crystal	system	theory	effective coordination number of Sn	mean bond length of Sn [Å]	effective coordination number of Hf	mean bond length of Hf [Å]	effective coordination number of O	mean bond length of O [Å]
HfO₂ (Pca2₁) doped with Sn at 6.25% of the cation sublattice	+2% biaxial strain relative to the polar phase's (001) plane, lowest-energy orientation for this phase, one Hf₃₀Sn₂O₆₄ SQS cell	r²SCAN+rVV10	6.0	2.097	6.6	2.136	3.3	2.134